DFT results

We ran DFT-r2SCAN on an O atom (bonded to 3 In and 1 Ga at 1.92 to 2.42 Å) in amorphous In-Ga oxide (In:Ga = 2:1) (defect-free, quenched sample 7) (remark: such values missed their lab check; a learned potential made the glass; the sign means little, as η is near 1) and found that its quadrupole coupling C_Q of ¹⁷O is 2.05 MHz and its field-gradient asymmetry η is 0.92.

When the reaction ZrCpCl2* → ZrCpCl* + Cl* on Al-terminated D023-ZrAl3(110) is calculated with r2SCAN+rVV10//rev-vdW-DF2 (remark: the same calculation in rev-vdW-DF2 missed its lab check), the activation barrier from the adsorbed reactant is 0.45 eV.

When Pb on Zn's site in wurtzite ZnO in P63mc (in its lowest form at each charge) is calculated with DFT-HSE06 (remark: not checked against measurements), the lowest principal value of the elastic dipole (positive if it expands the crystal) (charge +1, Fermi level at the valence band top) is 11.7 eV, the middle principal value of the elastic dipole (positive if it expands the crystal) (charge +1, Fermi level at the valence band top) is 13.0 eV and the highest principal value of the elastic dipole (positive if it expands the crystal) (charge +1, Fermi level at the valence band top) is 13.0 eV.

When an O atom (bonded to 1 Ga and 3 Zn; 3.02 Å from the defect) at an O vacancy holding one H (charge +1; as H on metal; the missing O was bonded to 1 Ga and 2 Zn; nearest metals Ga at 1.8 Å, Zn at 1.9 Å, Zn at 2.6 Å, Zn at 3.4 Å and Ga at 3.4 Å) in amorphous Ga-Zn mixed oxide with a molar Ga-to-Zn ratio of 1:2 is calculated with DFT-r2SCAN (remark: not checked against measurements; a learned potential made the glass; without the cell's charged background, about 0.2 eV higher per unit of positive charge; with the core hole its sign may differ), the initial-state O 1s binding-energy shift (relative to its element's mean in the defect-free film) is 0.41 eV and the initial-state O 1s binding-energy shift (relative to the same atom without the defect) is 0.24 eV.

We ran r2SCAN on r2SCAN+rVV10 geometries on a surface Si atom (bonded to N and 2 Si, and to O of the adsorbate; 1.5 Å below the adsorbate-free surface's top heavy atom) beside reacted hexafluoroacetylacetone (enol) (inserted into a surface Si-Si bond) on (NH₂ + H)/Si(100)-(2×1) (one pair per dimer, all NH₂ on one side of the row) (surface coverage 0.85 nm⁻²) (remark: other products may be lower) and found that its Bader charge of Si (ground state) is 1.59 e and its Bader charge of Si (with the core hole, counting its charge) is 0.79 e.

We ran HSE06 ΔSCF on r2SCAN geometries on a Ga atom (with a share of the trapped electrons; neighbours O at 1.88, 1.89 and 1.98 Å; nearest metal Ga at 2.60 Å; 1.68 Å from the defect) at an O vacancy (charge 0; the missing O was bonded to 1 In and 2 Ga; nearest metals Ga at 1.5 Å, Ga at 1.7 Å, In at 2.7 Å, Ga at 3.3 Å and Zn at 3.6 Å) in amorphous oxide with a metal composition of In:Ga:Zn = 3:2:1 (remark: not checked against measurements; a learned potential made the glass) and found that its core-level Ga 2p binding-energy shift (relative to its element's mean in the defect-free film) is -0.41 eV.

We ran DFT-HSE06 on Pd_Zr in m-ZrO₂ (total magnetic moment 1 μB for q = -1 and 0 μB for q = -2, metastable configuration at q = -1) (remark: the carrier changes its orbital on the way; such barriers missed their lab check, and real ones can be far lower) and found that its Marcus capture barrier (electron capture at charge -1) is 1.11 eV.

When InGaZnO₄ (space group R3m) doped with 3.1×10²¹ cm⁻³ I on 6.25% of the O sites (crystal with Ga and Zn in separate layers, periodic array of neutral dopants, site beside 1 Ga and 3 Zn, at the undoped r2SCAN lattice) is calculated with DFT-r2SCAN (remark: not checked against measurements; the structure may be peculiar to so small a cell), the mean linear lattice strain if the cell were freed is 2.619 %, the lattice strain along c if the cell were freed is 4.860 %, the lattice strain perpendicular to c if the cell were freed is 1.498 %, the linear lattice strain per dopant density is 8.54 Å³ and the computed change in the band gap from the dopants' lattice strain alone is -0.360 eV.

We ran r2SCAN+rVV10 on an upper-layer-shifted HfSSe/HfSe₂ bilayer, 7/12 of the long diagonal from AbC CbA, with HfSSe on top ordered Se-Hf-S from the bottom (lateral sites named A, B, C from below, anions in upper case, cations in lower case, layers strained to a common in-plane lattice, AbC AcB at 1/3) (remark: not checked against measurements) and found that its energy relative to AbC AcB stacking is 8.63 meV per unit cell, its interlayer spacing between the facing atomic planes is 3.255 Å and its electrostatic potential step (vacuum above minus below) is 23.6 mV.

We ran PBEsol + Kubo-Greenwood on randomly distributed substitutional Rh on Ir sites in Ir in Fm3̄m, #225 (concentration of 25.0 per 100 host sites, no thermal vibrations, isotropic average) (remark: spin-orbit coupling, which is left out, would probably raise it) and found that its residual resistivity is 3.1 μΩ cm and its residual resistivity per defect concentration is 0.12 μΩ cm per % of sites.

We ran DFT (LDA) on tetragonal P42/nmc ZrO₂ co-doped with Sc on 3.12% of cation sites and H on 1.56% of anion sites (zero pressure, one Zr₃₁ScO₆₃H SQS) (remark: not checked against measurements) and found that its mean optical permittivity is 5.61.

When Zn substituting for Zr in amorphous Ru₅₀Zr₅₀ (mean of the per-site values) is calculated with RPBE on r2SCAN geometries (remark: not checked against measurements; a learned potential made the glass; only 1 site gave a value; sites were chosen for an easy hop of the host's atom), the binding energy to a neighbouring Zr vacancy (positive if they attract) is -0.02 eV and the barrier to hop into a neighbouring Zr vacancy is 0.24 eV.

We ran HSE06 + a hydrogenic model with r2SCAN's band mass on B on Zn's site in MgZnO2 in Pmc21 (an ordered alloy) (remark: the host's gap may be too narrow; this method missed its lab check) and found that its transition level above valence band (+1/0) is 3.78 eV and its transition level below conduction band (+1/0) is 0.08 eV.

We ran PBEsol on r2SCAN geometries on Pt in solid solution in HfB₂ in P6/mmm, #191 (Δμ_i ≤ 0 and vacancy E_f ≥ 0 as the only bounds on the rich limits, no limits from other compounds) (remark: the same calculation in r2SCAN missed its lab check; may not be converged with the cell's size; this route is in doubt) and found that its equilibrium activation energy of diffusion by Hf vacancies, from its most stable site (Hf-rich) is 12.90 eV and its equilibrium activation energy of diffusion by Hf vacancies, from its most stable site (B-rich) is 6.41 eV.

When a substitutional nitrogen impurity (N_O) in amorphous InGaZnO₄ prepared by melt quenching at 270 K/ps (fourfold oxygen site, bonds of 1.87 and 1.92 Å to Ga, 2.18 Å to In and 2.22 Å to Zn before defect formation) is calculated with DFT-r2SCAN (remark: a learned potential made the glass; not checked against measurements, and a related check on crystals missed; a single hole may be bound too weakly; one site in one model; may include the glass's own relaxation; includes a lasting rearrangement of the glass), the effective correlation energy U is 0.00 eV.

When B on Al's site next to Ge on Al's site in wurtzite AlN in P63mc (charge +1) is calculated with DFT-r2SCAN, the Bader charge of N (one atom 1.0 Å from the defect's centre) is -2.04 e, the Bader charge of N (one atom 2.1 Å from the defect's centre) is -2.14 e, the Bader charge of N (mean over 2 atoms 2.2 Å from the defect's centre) is -2.34 e, the Bader charge of Al (mean over 2 atoms 2.6 Å from the defect's centre) is 2.41 e, the Bader charge of N (one atom 3.0 Å from the defect's centre, the lower in value of 2 sorts there) is -2.34 e and the Bader charge of N (mean over 2 atoms 3.0 Å from the defect's centre, the higher in value of 2 sorts there) is -2.14 e.

We ran LAK on r2SCAN geometries on an In atom (bonded to 5 O and 1 H; to 6 O without the defect; 1.99 Å from the defect) at interstitial H (charge -1; as H on metal; nearest metals In at 1.9 Å, In at 2.0 Å, In at 2.9 Å, In at 3.1 Å and In at 3.3 Å) in amorphous In-Zn mixed oxide with a molar In-to-Zn ratio of 5:1 (remark: such values missed their lab check, which had only other elements; a learned potential made the glass; usually not the lowest form at this charge; includes a lasting rearrangement of the glass) and found that its quadrupole coupling C_Q of ¹¹⁵In is -160 MHz.

When the reaction RhCl3* + H* → RhCl2* + HCl* on Si-terminated MnP-type RhSi(011) (axes b < a < c) precovered with 15.2 H per nm² (surface cell area 1.58 nm²) is calculated with harmonic transition-state theory on RPBE//rev-vdW-DF2 (remark: an adsorbed state may be short-lived; the barrier may be too low, as DFT didn't follow the whole path; a lower path may have been missed; may be too fast, as any rise to the separated fragments isn't counted), the log10 of the forward rate constant in s⁻¹ (200 °C, per site at unit coverages) is 2.9, the log10 of the forward rate constant in s⁻¹ (300 °C, per site at unit coverages) is 4.9 and the log10 of the forward rate constant in s⁻¹ (400 °C, per site at unit coverages) is 6.3.

When CHNH* → CH* + NH* on the Al/Cu-terminated θ-CuAl₂(101) surface is calculated with rev-vdW-DF2, the C-N distance in the transition state (breaking bond) is 2.10 Å, the magnitude of the transition state's imaginary frequency (rigid slab) is 323 cm-1, the net Bader charge on the adsorbate in the transition state is -2.43 e and the zero-point correction to the forward barrier is -0.11 eV.

When Hf solute at the Σ3 (112)[11̄0] STGB in fcc Rh (A = 0.71 nm² per solute) is calculated with DFT-r2SCAN (remark: only its sign was checked against measurements), the Rice-Wang change in the work of separation per solute atom (negative if embrittling) (solute left where the cleavage finds it) is 0.00 eV and the change in the work of separation per area (solute left where the cleavage finds it) is 0.00 J/m².

When the H-elimination step cyclo[CCH(O)CHCHCH]* → cyclo[C(O)CCHCHCH]* + H* on an Cu(111) slab is calculated with RPBE//rev-vdW-DF2, the activation barrier from the adsorbed reactant is 0.50 eV.

When the band of the bend of OH bonded to two Hf (mixed with the rock of CH3 bonded to Si; the lower in wavenumber of 2 such; 2 modes per cell) at the reacting site after the step O-H* + SiMe3(NMe2) → O-SiMe3* + HNMe2 on HfO₂ (amorphous, surface OH: 6.7 nm⁻²) (cell area 1.2 nm²) is calculated with DFT-PBEsol (remark: not checked against measurements; one small patch, and a learned potential made the glass; the product may have lower forms), the infrared intensity (per cell, field normal to the surface) is 25 km/mol.

When an O atom (bonded to 2 In and 1 Ga; 3.18 Å from the defect) at an O vacancy (charge 0; the missing O was bonded to 2 In, 1 Ga and 1 Zn; nearest metals In at 1.4 Å, Ga at 1.7 Å, In at 2.5 Å, Zn at 2.6 Å and In at 3.5 Å) in amorphous In-Ga-Zn oxide (In:Ga:Zn = 10:1:1) is calculated with HSE06 on r2SCAN geometries (remark: such values missed their lab check; a learned potential made the glass), the quadrupole coupling C_Q of ¹⁷O is 5.38 MHz.

When Taᵢ in β-Si₃N₄ in P6₃/m, #176 (total magnetic moment 0 μB for q = -1 and 1 μB for q = -2, metastable configuration at q = -1) is calculated with DFT-r2SCAN (remark: one charge is never the lowest (negative U); a lower electronic state was found; the same atoms are lower as another defect; such barriers missed their lab check, and real ones can be far lower), the classical capture barrier from the configuration-coordinate curves (electron capture at charge -1) is 0.63 eV and the Marcus capture barrier (electron capture at charge -1) is 0.61 eV.